First-principles data

Q: What does r²SCAN give for La$_{3}$Al$_{4}$Ge$_{4}$ (C2/m)?
A: The real part of the dielectric function at 633 nm is -2.8 and the optical dielectric constant (imaginary part, 633 nm) is 18.

Task: estimate the r2SCAN shifted to the HSE06 gap result for RbCaScF$_{6}$ (Imma).
Answer: static index of refraction (electronic only) 1.39, ε$_{∞}$ 1.94, n at 589 nm 1.40, birefringence Δn at long wavelengths 0.012, birefringence at 589 nm 0.012 and Abbe number V$_{d}$ 82

Task: estimate the r²SCAN result for HfTi2Al3 (Cmmm).
Answer: Hf-5d N(E$_{F}$) per eV per Hf atom 0.78, Ti-3d N(E$_{F}$) per eV per Ti atom 1.04 and Al-3p N(E$_{F}$) per eV per Al atom 0.17

Task: estimate the r2SCAN+rVV10 result for C12H26Cl2N6O12Pd (P-1).
Answer: m$_{e}$* (2° from [01$\bar{1}$]) 11 mₑ

Q: What does r²SCAN give for Mo3Cr (Fm-3m)?
A: The small-sphere absorption in water over the 400–700 nm range is 8.1 μm²/μm³ and the small-sphere absorption in water over the 700–1350 nm range is 3.2 μm²/μm³.

Task: estimate the r2SCAN+rVV10 result for Sr2Mg3Bi4 (Cmce).
Answer: volume per atom 29 Å³ per atom

Task: estimate the r2SCAN+U result for KTlWF6 (P-31c).
Answer: computed electronic band gap 2.2 eV

Q: What does r²SCAN give for Y2Cu2SnSi (P-6m2)?
A: The number of electrons in occupied 4d states per Y atom is 2.1, the centroid of the occupied Y 4d PDOS (E$_{F}$ = 0) is -2.61 eV, the number of electrons in occupied 3d states per Cu atom is 9.7, the centroid of the occupied Cu 3d PDOS (E$_{F}$ = 0) is -3.46 eV, the number of electrons in occupied 5s states per Sn atom is 1.3 and the centroid of the occupied Sn 5s PDOS (E$_{F}$ = 0) is -8.07 eV.

Q: What does r²SCAN give for Mg$_{4}$Al$_{3}$ (P6/mmm)?
A: The real part of the dielectric function at 633 nm is -35 and the optical dielectric constant (imaginary part, 633 nm) is 15.

Q: What does r2SCAN+rVV10 give for C13H13FN2O3 (P-1)?
A: The number of electrons in occupied 2p states per N atom is 3.5, the occupied N 2p band center relative to the valence band maximum is -4.99 eV, the number of electrons in occupied 2p states per F atom is 5.2 and the occupied F 2p band center relative to the valence band maximum is -6.74 eV.

Q: What does r2SCAN+rVV10 give for Pd$_{2}$SI$_{2}$ (I4$_{1}$/amd)?
A: The convex hull distance ΔE$_{hull}$ is 44 meV/atom, the energy of cohesion is 3.28 eV per atom, the mass density is 5.56 g/cm^3 and the formation energy per atom including spin-orbit coupling is -0.299 eV per atom.

Task: estimate the r²SCAN result for YTi$_{2}$Co$_{2}$ (I4/mmm).
Answer: nearest-neighbour Co–Co distance 2.24 Å, NN Ti–Co separation 2.46 Å and NN Y–Co separation 3.13 Å